r²SCAN predicts that Rb2Al2Si3O10 (space group Fdd2, #43) has a strongest infrared line of 1002 cm-1, a strongest infrared line's intensity of 1212 km/mol, a total infrared intensity of 10132 km/mol and a highest polar longitudinal frequency of 1135 cm-1.

r²SCAN gives Li8PtO6 (space group R-3, #148) a strongest infrared line of 576 cm-1, a strongest infrared line's intensity of 4075 km/mol, a total infrared intensity of 7932 km/mol and a highest polar longitudinal frequency of 770 cm-1.

r²SCAN predicts that Rb2KInF6 (space group I4/m, #87) has a strongest infrared line of 449 cm-1, a strongest infrared line's intensity of 511 km/mol, a total infrared intensity of 1572 km/mol and a highest polar longitudinal frequency of 492 cm-1.

r²SCAN predicts that Sr3BCNCl2 (space group Pnma) has a strongest infrared line of 1534 cm-1, a strongest infrared line's intensity of 2572 km/mol, a total infrared intensity of 5220 km/mol and a highest polar longitudinal frequency of 1593 cm-1.

r²SCAN+rVV10 and r²SCAN gives BaSrTeS (space group R3m, #160) a strongest infrared line of 159 cm-1, a strongest infrared line's intensity of 579 km/mol, a total infrared intensity of 1085 km/mol and a highest polar longitudinal frequency of 237 cm-1.

r²SCAN+U and HSE06 gives BaTi8O16 (space group P-1, #2) a strongest infrared line of 244 cm-1, a strongest infrared line's intensity of 5725 km/mol, a total infrared intensity of 40614 km/mol and a highest polar longitudinal frequency of 812 cm-1.

r²SCAN+rVV10 and r²SCAN predicts that ZnIn2TeSe3 (space group P1, #1) has a strongest infrared line of 195 cm-1, a strongest infrared line's intensity of 212 km/mol, a total infrared intensity of 1184 km/mol and a highest polar longitudinal frequency of 231 cm-1.

r²SCAN+rVV10 and HSE06 gives SrMn2Sb2 (space group P-3m1, #164) a strongest infrared line of 179 cm-1, a strongest infrared line's intensity of 349 km/mol, a total infrared intensity of 705 km/mol and a highest polar longitudinal frequency of 220 cm-1.

r²SCAN+rVV10 and r²SCAN gives Ba4GeSiS8 (space group Pmc21) a strongest infrared line of 532 cm-1, a strongest infrared line's intensity of 639 km/mol, a total infrared intensity of 5167 km/mol and a highest polar longitudinal frequency of 554 cm-1.

r²SCAN gives LaTa7O19 (space group P-6c2) a strongest infrared line of 270 cm-1, a strongest infrared line's intensity of 6421 km/mol, a total infrared intensity of 46799 km/mol and a highest polar longitudinal frequency of 991 cm-1.

r²SCAN and HSE06 gives Sr2Cu(SeO3)3 (space group P-1, #2) a strongest infrared line of 653 cm-1, a strongest infrared line's intensity of 1026 km/mol, a total infrared intensity of 6992 km/mol and a highest polar longitudinal frequency of 841 cm-1.

r²SCAN+U and HSE06 gives BaFe2(P2O7)2 (space group C2/c) a strongest infrared line of 1116 cm-1, a strongest infrared line's intensity of 2700 km/mol, a total infrared intensity of 19374 km/mol and a highest polar longitudinal frequency of 1244 cm-1.

r²SCAN gives Bi2MgPdO6 (space group P21/c, #14) a strongest infrared line of 321 cm-1, a strongest infrared line's intensity of 902 km/mol, a total infrared intensity of 8822 km/mol and a highest polar longitudinal frequency of 619 cm-1.

PBEsol+U gives europium perchlorate (Eu(ClO4)3) (space group P63/m, #176) a strongest infrared line of 1012 cm-1, a strongest infrared line's intensity of 3651 km/mol, a total infrared intensity of 9836 km/mol and a highest polar longitudinal frequency of 1275 cm-1.

r²SCAN gives BaGa2SiS6 (space group P1, #1) a strongest infrared line of 526 cm-1, a strongest infrared line's intensity of 543 km/mol, a total infrared intensity of 3591 km/mol and a highest polar longitudinal frequency of 556 cm-1.

r²SCAN+U and HSE06 predicts that RbVBP2O8(OH) (space group P21/c, #14) has a strongest infrared line of 1012 cm-1, a strongest infrared line's intensity of 1599 km/mol, a total infrared intensity of 12281 km/mol and a highest polar longitudinal frequency of 3773 cm-1.